Relaxed structures from a DFT study of the reaction CH3* + H* → CH2* + H2(g) (elimination from an adsorbed fragment; the group's H leaves with the other site's H, and its C atom bonds to that site) at two bonded surface atoms (In-CH3 and N-H) on otherwise clean InN(10-10)

They can include metastable forms and reference structures, such as a clean host or a free molecule. Learned potentials proposed many of the starting structures, and made any amorphous part.

A slab (CH18In48N48), relaxed in r2SCAN+rVV10 with the first 48 atoms held:
115
Lattice="14.1508 0 0 0 11.4112 0 0 0 25" pbc="T T F"
H 0 5.147 6
H 3.538 5.147 6
H 7.075 5.147 6
H 10.613 5.147 6
H 0 10.852 6
H 3.538 10.852 6
H 7.075 10.852 6
H 10.613 10.852 6
H 0 2.487 6.701
H 3.538 2.487 6.701
H 7.075 2.487 6.701
H 10.613 2.487 6.701
H 0 8.193 6.701
H 3.538 8.193 6.701
H 7.075 8.193 6.701
H 10.613 8.193 6.701
In 0 0 7.658
In 3.538 0 7.658
In 7.075 0 7.658
In 10.613 0 7.658
N 0 2.165 7.658
N 3.538 2.165 7.658
N 7.075 2.165 7.658
N 10.613 2.165 7.658
In 0 5.706 7.658
In 3.538 5.706 7.658
In 7.075 5.706 7.658
In 10.613 5.706 7.658
N 0 7.87 7.658
N 3.538 7.87 7.658
N 7.075 7.87 7.658
N 10.613 7.87 7.658
In 1.769 2.853 8.68
In 5.307 2.853 8.68
In 8.844 2.853 8.68
In 12.382 2.853 8.68
N 1.769 5.018 8.68
N 5.307 5.018 8.68
N 8.844 5.018 8.68
N 12.382 5.018 8.68
In 1.769 8.558 8.68
In 5.307 8.558 8.68
In 8.844 8.558 8.68
In 12.382 8.558 8.68
N 1.769 10.723 8.68
N 5.307 10.723 8.68
N 8.844 10.723 8.68
N 12.382 10.723 8.68
N 5.307 2.138 10.696
N 12.382 2.135 10.712
N 1.792 2.152 10.713
N 8.821 2.154 10.712
In 1.765 5.642 10.736
In 8.848 5.641 10.735
In 12.383 5.649 10.746
In 5.307 5.662 10.721
N 1.766 7.822 10.7
N 5.306 7.833 10.698
N 8.847 7.821 10.701
N 12.382 7.833 10.705
In 1.758 11.385 10.723
In 5.308 11.376 10.725
In 8.855 11.385 10.723
In 12.382 11.364 10.738
In 0.011 2.839 11.707
In 10.601 2.838 11.709
In 3.534 8.55 11.677
In 7.079 8.549 11.679
In 10.611 8.55 11.695
In 0.001 8.551 11.696
N 3.531 10.693 11.723
N 7.083 10.693 11.723
In 3.579 2.833 11.768
In 7.033 2.833 11.769
N 0.004 4.995 11.781
N 3.555 5.005 11.776
N 7.058 5.004 11.775
N 10.609 4.995 11.782
N 0.002 10.706 11.77
N 10.609 10.707 11.768
N 0.011 2.131 13.802
N 3.588 2.128 13.812
N 7.024 2.128 13.812
N 10.602 2.128 13.801
In 3.456 5.697 13.821
In 7.155 5.696 13.819
N 0.003 7.807 13.78
N 10.611 7.808 13.778
N 3.553 7.856 13.781
N 7.058 7.855 13.782
In 3.467 11.39 13.793
In 7.146 11.388 13.795
In 0.001 5.649 13.904
In 10.612 5.652 13.899
In 10.62 11.381 13.886
In 14.142 11.386 13.888
In 1.759 8.713 14.542
In 8.852 8.709 14.544
In 12.383 8.699 14.538
In 5.305 8.813 14.529
In 1.818 2.975 14.563
In 8.796 2.975 14.562
In 12.381 2.997 14.557
N 12.381 5.019 14.848
N 1.762 10.729 14.831
N 8.85 10.726 14.831
N 12.382 10.718 14.828
N 5.306 10.866 14.756
N 1.779 5.009 14.864
N 8.834 5.011 14.859
N 5.305 5.282 14.86
In 5.307 2.115 15.292
C 5.305 4.775 16.05
H 4.376 4.637 16.612
H 6.233 4.631 16.611
